- monoclinic Cd1 Mg1 Pb1 Te4 Zn1 (space group Cm, No. 8), 1 + 1 superlattice: hybrid DFT (HSE06) theoretical VBM–CBM gap 2.00 eV
- tetragonal O6 Sn1 Sr2 Ta1 (space group P4/mmm, No. 123): DFT (r2SCAN) mass per unit volume 6.958 g/cm3, nearest-neighbor distance averaged over all atoms 2.190 angstrom, lattice parameter along the a axis 4.071 angstrom, c-axis length 8.221 angstrom, average distance d_avg from Sr to the 12 nearest atoms 2.889 angstrom
- monoclinic N2 Nb1 Zr1 (space group C2/m, No. 12): PET-OMAD-S (machine-learned potential) isotropic shear modulus μ (Hill approximation) 140.8 GPa, VRH Young's modulus 358.4 GPa, maximum zone-centre vibrational frequency of the computational cell 648.0 cm⁻¹, Poisson's ratio from the Hill-averaged bulk and shear moduli 0.272, longitudinal sound velocity v_l (polycrystalline) 7.514 km/s, aggregate shear-wave velocity V_S 4.203 km/s
- SnS2, sheet, two layers, parallel, S over S: DFT (LDA) electron affinity (EA) 5.47 eV
- Hf1 S1 Te1, two-dimensional structure, two layers, turned 180°, S over Hf: optB86b-vdW (remark: doubtful) WF 4.81 eV
- trigonal Hg2 Pb1 S2 Te2 Zn1 (space group P3m1, No. 156), 2 + 2 superlattice: DFT (PBE) enthalpy of formation -0.23 eV/atom
- orthorhombic Ba1 O6 Pb1 Ti2 (space group Pmm2, No. 25), 1 + 1 superlattice: GLLB-SC m_e* 0.94 m_0
- Se2 W1, two-dimensional structure, two layers, turned 180°, Se over W: rev-vdW-DF2 theoretical VBM–CBM gap 1.35 eV
- MgCdZn2O4 (space group Pm), 1 + 1 superlattice: DFT (PBE) harmonic average of the effective mass of holes over crystal directions 0.508 m_0
- HgMgSe2 (space group P63mc): PET-OMAD-S (machine-learned potential) cell volume per atom 27.5 Å³ per atom
- Cs2SnCdI6 (space group P4/m): AM05 m_e* 0.36 m_0
- tetragonal C3 Ge1 (space group P-4m2, No. 115): GFN1-xTB (tight binding) cell volume per atom 8.6 Å³ per atom
- Bi2 Te3, two-dimensional structure, two layers, parallel, Te over a deeper Te: RPBE+D3 interlayer binding energy of the bilayer 0.288 J/m^2
- hexagonal Sb1 Sn1 (space group P6/mmm, No. 191), 1 + 1 superlattice: TPSS density of states within about 0.4 eV of the Fermi energy 0.547 states/eV per atom
- orthorhombic Cr1 F2 Mn1 N2 (space group Cmmm, No. 65), 1 + 1 superlattice: MS2 net magnetization 0.83 Bohr magnetons per atom
- TaWS4 (space group P-6m2): DFT (PBE) (remark: doubtful: it includes the strain energy of another functional's geometry) enthalpy of formation -0.99 eV/atom